Simulation summary

[r2SCAN+rVV10] α-cristobalite SiO2(101) with 4.9 single silanols per nm², reaction O-H* + Ge(OMe)4 → O-Ge(OMe)3* + MeOH (first ligand exchange), 1.63 nm² cell: energy of the slab's highest occupied state with respect to vacuum after reaction and desorption of any gaseous byproduct = -7.29 eV, E_LUMO − E_vac of the slab after reaction, with any gaseous byproduct removed = -1.24 eV, reaction-induced change in the cell's outward surface dipole, with any gaseous byproduct removed, relative to the surface before the step = 0.60 e Å